Within harmonic transition-state theory on r2SCAN+rVV10//rev-vdW-DF2, the reaction Ni(tmeda)Cl2* → Ni(tmeda)Cl* + Cl* on Ni/Si-terminated NiSi(111) precovered with 2.6 N(CH3)2 per nm² (1.54 nm² cell, tmeda: tetramethylethylenediamine) (remark: the same calculation in rev-vdW-DF2 missed its lab check on clean surfaces' barriers; the barrier may be too high, as the path starts above the reactants' lowest state; any barrier to entering the layer is left out; may be too fast, as any rise to the separated fragments isn't counted; may be bound too weakly, as this method favours another spin) is found to have a log10(sr) at 300 °C, with sr the reactive sticking coefficient without blocking by the layer of -4.0.

S out-diffusion at the Mo(111) surface (1.9 S/nm², subsurface (2.15–4.3 Å) → surface, most stable sites) was studied in RPBE on rescaled rev-vdW-DF2 geometries (remark: not checked against measurements; metastable, as a structure with a displaced host atom lies over 1 eV lower; the saddle leads to a state with a displaced host atom; not the effective barrier, as the route passes a lower minimum that would trap the atom), where its transition-state energy relative to the initial state, excluding zero-point energy equals 0.61 eV.

Within r2SCAN, the 11 non-hydroxyl O atoms (those within 4 Å of the defect) at interstitial H (charge +1; as a hydroxyl; nearest metals In at 2.5 Å, In at 2.6 Å, In at 2.6 Å, In at 3.0 Å and In at 3.4 Å) in amorphous In2O3 (remark: not checked against measurements; a learned potential made the glass; without the cell's charged background, about 0.2 eV higher per unit of positive charge) is found to have an initial-state ⟨EB(defect) − EB(no defect)⟩ for the O 1s level of the same atoms of 0.13 eV.

Within DD-PBE0 + transition-state theory with r2SCAN prefactors, amorphous indium tin zinc oxide (In:Sn:Zn = 1:1:1 in atomic ratio) with interstitial hydrogen (150-atom cell, configuration 5) (remark: a learned potential made the glass; the activation energy is too high, to judge by measurements on In-Ga-Zn oxides) is found to have an activation energy of the defect's diffusivity at charge +1, 100 to 400 °C of 1.40 eV and a common logarithm of the pre-exponential diffusion constant D₀ in cm² s⁻¹, charge state +1, 100 to 400 °C of -0.4.

Within HISS, a complex of a missing zinc atom and fluorine at the oxygen position in wurtzite ZnO (space group P6_3mc) (net spin moment: 2 μB for charge +1, 1 μB for charge 0) (remark: such values missed their lab check) is found to have a relaxation energy in charge state +1, from the equilibrium geometry of charge state 0 of 0.93 eV, an electron–phonon coupling strength (Huang–Rhys factor) in charge state +1, from the geometry of charge state 0 of 30, an effective vibrational energy ħΩ of the charge +1 state along the +1/0 configuration coordinate of 27 meV, a relaxation energy in charge state 0, from the equilibrium geometry of charge state +1 of 1.09 eV, an electron–phonon coupling strength (Huang–Rhys factor) in charge state 0, from the geometry of charge state +1 of 30 and an effective vibrational energy ħΩ of the charge 0 state along the +1/0 configuration coordinate of 32 meV.

the reaction AlH(dmap)* → AlH* + dmap* on Al/Cu-terminated η2-CuAl(001) (axes b < c < a) (dmap: 1-dimethylamino-2-propoxide) was studied in harmonic transition-state theory on r2SCAN+rVV10//rev-vdW-DF2 (remark: the same calculation in rev-vdW-DF2 missed its lab check on barriers), where its log10(kf/s⁻¹) at 200 °C equals -2.7, its log10(kf/s⁻¹) at 300 °C equals 0.1, its log10(kf/s⁻¹) at 400 °C equals 2.0 and its log10 of the reverse rate constant in s⁻¹ at 300 °C, per site at unit coverages equals 5.2.

(Ge, Sn)-codoped t-ZrO2 (P42/nmc) with dopants on 3.12% and 3.12% of cation sites, respectively (relaxed lattice parameters and positions (zero stress), one Zr30GeSnO64 SQS, no configurational averaging) was studied in r2SCAN+rVV10 (remark: not checked against measurements), where its theoretical bandgap energy (counting any defect levels) equals 4.54 eV.

Within r2SCAN, a silicon vacancy (V_Si) in the vicinity of the Si(001)-HfSiO4 interface (upper Si(001)/HfSiO4 interface 1, 1.8 Å into the Si, site with 4 Si bonding partners, EF at the VBM of Si, against Si) (remark: one site in one model; the defect moves or rebonds away from this site; includes a wider rearrangement of the stack; not checked against measurements) is found to have a formation energy of the defect with charge q = 0 of 2.92 eV.

A random distribution of interstitial carbon in tetragonal Al3Ti (space group I4/mmm) (D0_22 phase, defect concentration 6.2 per 100 lattice sites) was studied in PBEsol, where its smallest nearest-neighbour separation between carbon atoms equals 2.82 Å, its closest C···Ti contact equals 1.98 Å, its closest C···Al contact equals 1.95 Å, its smallest nearest-neighbour separation between titanium atoms equals 3.65 Å, its closest Ti···Al contact equals 2.63 Å and its smallest nearest-neighbour separation between aluminum atoms equals 2.66 Å.

Within r2SCAN, the Al-S pair (Al on Ru's site and S on Ru's site) in Ru (space group P63/mmc) (96-site supercell, 3.73 Å apart, on lattice sites 4.27 Å apart, sharing 3 host neighbours) is found to have a change in relaxation volume upon pair formation of 0.9 Å³, a max. displacement of a matrix atom of 0.06 Å, a QTAIM atomic charge q(Al) of 2.00 e, a closest Al-Ru contact of 2.66 Å, an off-centre shift of aluminum relative to its lattice site of 0.02 Å and a QTAIM atomic charge q(S) of -0.50 e.

Within ωB97M-V/SMD//B3LYP-D4, the aqueous reaction HOCl + SiH3(GeH3) → HCl + SiH3(OGeH3) (undissociated molecules at 1 mol/L in pure water, no explicit solvent) (remark: checked against only a few measurements) is found to have a reaction Gibbs energy ΔrG at 25 °C of -342.4 kJ/mol and a change in electronic energy on reaction of -346.2 kJ/mol.

A complex of aluminum at the zirconium position and aluminum at the hafnium position in ordered Hf0.5Zr0.5O2 (space group Pc) (polar orthorhombic phase, Hf and Zr in alternate (001) planes, charge -1, spin 1/2, about C1 symmetry, nucleus: Zr with 7 O at 2.01 to 2.40 Å, 2.4 Å from the atom with the most spin) was studied in r2SCAN on HSE06 geometries (remark: this charge is never the stable one), where its quadrupolar coupling constant of ⁹¹Zr equals -49.2 MHz and its N↑ − N↓ in the atom's Voronoi cell equals -0.007 electrons.

one Hf adatom on TiN(111) fully covered with NH at the bulk-continuation N sites was studied in r2SCAN+rVV10 (remark: an idealized termination), where its dTS(ad–N), shortest, lowest-barrier hop equals 1.90 Å, its zTS − z_top(clean) for the lowest-barrier hop equals 0.26 Å, its Bader charge in the transition state (TS) of the easiest hop equals 2.23 e and its absolute Hirshfeld spin moment of the adatom at the saddle point of the easiest hop equals 0.00 μ_B.

An O atom (bonded to 1 Ga and 2 Zn; 2.74 Å from the defect) at an O vacancy holding one H (charge -1; as H on metal; the missing O was bonded to 2 Ga and 2 Zn; nearest metals Ga at 1.7 Å, Zn at 2.1 Å, Ga at 2.3 Å, Zn at 2.4 Å and Zn at 2.8 Å) in gallium zinc oxide (amorphous, 1 Ga per 1 Zn) was studied in HSE06 on r2SCAN geometries (remark: such values missed their lab check; a learned potential made the glass; it may ionize in a larger cell; metals trap two of the electrons), where its ¹⁷O quadrupolar coupling constant C_Q equals 4.67 MHz.

a near-interfacial As vacancy in the Al2O3/GaAs(001) heterostructure (Ga-terminated substrate) (at 4.7 Å into GaAs off interface 1, the cation-terminated GaAs (001) upper face bordering Al2O3, with bonds to 4 Ga) was studied in TASK (remark: one site in one model; a nearby site is lower; a lower state of another sort isn't counted; the same calculation in HSE06 missed its lab check), where its disproportionation energy U_eff for 2 D^q → D^(q+1) + D^(q−1), q = +2 equals -0.44 eV.

Within HSE06, iridium at the aluminum position in corundum (Al2O3) (charge -1, spin 1/2, about C1 symmetry, nucleus: O with 3 Al at 1.83 to 2.00 Å and 1 Ir at 2.08 Å, 2.08 Å from the atom with the most spin) is found to have an isotropic hyperfine parameter a for ¹⁷O of -8.09 MHz, a ¹⁷O dipolar hyperfine coupling T (A∥ = a_iso + 2T) of -1.96 MHz, an electric quadrupole interaction constant eQV_zz/h of O-17 of 2.92 MHz, an EFG asymmetry (Vxx − Vyy)/Vzz of 0.89, a N↑ − N↓ in the atom's Voronoi cell of 0.008 electrons and a s-orbital spin population in the atom's PAW sphere of 0.001 electrons.

Sr-doped polar orthorhombic Hf0.25Zr0.75O2 (Pca2₁) with Sr on 6.25% of cation sites and charge-compensating vacancies on 3.12% of O sites (relaxed lattice parameters and positions (zero stress), one Zr23Hf7Sr2O62 SQS, no configurational averaging) was studied in r2SCAN+rVV10, where its density equals 6.845 g/cm3 and its effective infrared-active mode frequency equals 295 cm-1.

Ga-for-Ru substitution in amorphous Ru50Zr50 (site average) was studied in r2SCAN (remark: a learned potential made the glass), where its Bader effective charge of Ga, positive for electron loss equals -0.68 e, its atoms-in-molecules (AIM) volume of Ga equals 18.4 Å³, its on-site magnetic moment of Ga equals 0 μ_B and its shortest interatomic distance from Ga equals 2.61 Å.

the reaction IrCp(CO)2* → Ir(cyclo[CCHCHCHCH])(CO)2* + H* on Ir(111) precovered with 5.0 O per nm² (1.61 nm² cell) was studied in harmonic transition-state theory on rev-vdW-DF2 (remark: this method missed its lab check on clean surfaces' barriers; may be too fast, as any rise to the separated fragments isn't counted), where its log10(sr) at 300 °C, with sr the reactive sticking coefficient without blocking by the layer equals 0.0.

Within HSE06 on r2SCAN geometries, an extra Bi atom in porous organosilicate glass (SiCOH) with two methyl groups to three Si (q = 0 e, averaged over the simulation cells) (remark: not checked against measurements; the glass is a bond-switching model) is found to have an overall barrier to travel 10 Å from the most stable position of 0.16 eV.

the P21/c monoclinic phase of Hf0.75Zr0.25O2 with Ge dopants occupying 6.25% of cation sites (relaxed lattice parameters and positions (zero stress), one Hf23Zr7Ge2O64 SQS, no configurational averaging) was studied in LDA (remark: not checked against measurements), where its shortest cell edge in the pseudocubic setting equals 5.045 Å, its median of the three pseudocubic lattice parameters equals 5.103 Å and its long-axis lattice parameter of the pseudocubic cell equals 5.248 Å.

Within rev-vdW-DF2, the conversion of gaseous Mo(C6H6)2 + Si2Cl6 + 3 H2 into solid MoSi2 and gaseous 2 C6H6 + 6 HCl (remark: this method missed its lab check, putting depositions too far uphill) is found to have a reaction energy (electronic) of 1.46 eV, a Gibbs free energy of reaction at 200 °C and 1 bar partial pressure of each gas of -0.71 eV, a Gibbs free energy of reaction at 300 °C and 1 bar partial pressure of each gas of -1.16 eV and a Gibbs free energy of reaction at 400 °C and 1 bar partial pressure of each gas of -1.60 eV.

Within harmonic transition-state theory on optB88-vdW//rev-vdW-DF2, CH3CH(CH3)OH* dissociation to CH3CH(CH3)O* + H* on Cl/Rh(111) with 6.0 Cl atoms/nm² (supercell area of 1.01 nm²) (remark: the same calculation in rev-vdW-DF2 missed its lab check on clean surfaces' barriers; any barrier to entering the layer is left out; may be too fast, as any rise to the separated fragments isn't counted) is found to have a log10(sr) at 300 °C, with sr the reactive sticking coefficient without blocking by the layer of -4.6.

Within LAK on r2SCAN geometries, a Ga atom (bonded to 4 O; to 5 O without the defect; 3.14 Å from the defect) at interstitial H (charge +1; as a hydroxyl; nearest metals Ga at 2.4 Å, Ga at 2.5 Å, Ga at 2.7 Å, Ga at 3.1 Å and Ga at 3.4 Å) in amorphous Ga-Zn oxide (Ga:Zn = 5:1) (remark: such values missed their lab check; a learned potential made the glass; includes a lasting rearrangement of the glass) is found to have a NQCC C_Q for Ga-71 of 33.4 MHz.